When Sr2PdAu3Al4 (P-4m2) is calculated with r²SCAN, the average partial charge on strontium by Bader partitioning is 1.41 e, the average partial charge on palladium by Bader partitioning is -1.51 e, the average partial charge on gold by Bader partitioning is -2.48 e and the average partial charge on aluminum by Bader partitioning is 1.53 e.